hexagonal LaCmBr3Cl3 (P-6), +3% uniaxial strain along [11-20], other dimensions held by r²SCAN -> highest spin moment of any atom 6.542 Bohr magnetons
cubic HfFe2Al (Fm-3m), -1% uniaxial strain along [110] by HSE06 -> highest spin moment of any atom 0.736 Bohr magnetons
ScV2O6 (C2/m) by HSE06 -> highest spin moment of any atom 0.549 Bohr magnetons
CoPt7 (Fm-3m) by PBEsol -> highest spin moment of any atom 2.071 Bohr magnetons, MAE per atom (> 0 for easy axis) 0.000 meV atom⁻¹, magneto-crystalline anisotropy energy (MAE) per volume (positive values favour an easy axis) 0.000 MJ/m³, local orbital moment on the most magnetic species 0.029 Bohr magnetons, polycrystalline Poisson's ratio ν (Hill average) 0.354, longitudinal wave velocity of the polycrystalline aggregate 4.431 km/s
tetragonal Sc5MnPd4 (P4/mmm), spins ferromagnetic by PBEsol (remark: doubtful) -> highest spin moment of any atom 1.374 Bohr magnetons
orthorhombic FeWO4Cl (Pmmn), spins up-up-down-down by rev-vdW-DF2 -> highest spin moment of any atom 3.886 Bohr magnetons, relative energy ΔE (FM start = 0) -16.91 meV per Fe atom
tetragonal Cs2RbFe2F7 (I4/mmm) by PBE+U -> highest spin moment of any atom 3.770 Bohr magnetons
AgTlMnTe2 (F222), at 0.5 GPa by HSE06 -> highest spin moment of any atom 4.428 Bohr magnetons
tetragonal K3MnCl5 (I4/mcm), spins ferromagnetic by PBEsol -> highest spin moment of any atom 4.196 Bohr magnetons
orthorhombic CdMnSSe (Pmm2), spins ferromagnetic by HSE06 -> highest spin moment of any atom 4.503 Bohr magnetons
tetragonal Na2MnSnSe4 (I-4) by PBEsol -> highest spin moment of any atom 4.106 Bohr magnetons
rhombohedral Sc3FeS6 (R-3), spins alternating (0001) planes by r²SCAN -> highest spin moment of any atom 3.598 Bohr magnetons